Simulation summary

Al2CoO8S [#65], biaxially strained by +1.6% in the (001) plane, cell otherwise fixed by DFT (PBEsol) -> net magnetic moment μ 0.08 μ_B/atom